First-principles data

crystal & symmetry & functional & clamped-ion dielectric constant ε_∞ for polaron modeling & static dielectric constant ε_0 in the Fröhlich polaron model & mean LO-phonon energy E_LO [meV] \\
\hline
lithium metaborate & No. 122 & DFT (r2SCAN) & 2.81 & 7.7 & 118 \\